Calculations on Cd substituting for Ga in beta-gallium sesquioxide (charge +1, spin 1, on the Ga site with 6 O at a mean 2.00 Å, about Cs symmetry, nucleus: Ga with 4 O at 1.82 to 1.88 Å, 1.88 Å from the atom with the most spin, mean of 2 alike) with DFT-HSE06 (remark: the isotropic part lacks core polarization) yield a gallium-69 contact hyperfine constant of -30.0 MHz and a b(⁶⁹Ga) (axial hf term, A∥ = a + 2b) of 0.73 MHz. With DD-PBE0 on HSE06 geometries, we obtain for Mn substituting for Ga complexed with In substituting for Ga in gallium mononitride (charge +1, spin 3/2, about C1 symmetry, nucleus: Ga with 4 N at 1.93 to 2.00 Å, 3.15 Å from the atom with the most spin) (remark: the isotropic part lacks core polarization) a gallium-69 contact hyperfine constant of 19.9 MHz and a b(⁶⁹Ga) (axial hf term, A∥ = a + 2b) of 1.09 MHz. With DD-PBE0 on HSE06 geometries, we obtain for O on As's site next to Si on Ga's site in zinc-blende GaAs (F-43m) (charge -1, spin 1/2, about Cs symmetry, nucleus: Ga with 3 As at 2.53 to 2.69 Å and 1 Ga at 2.84 Å, with the most spin, mean of 2 alike) (remark: this charge is never the stable one; the isotropic part lacks core polarization) a gallium-69 contact hyperfine constant of 2343 MHz and a b(⁶⁹Ga) (axial hf term, A∥ = a + 2b) of 14.4 MHz.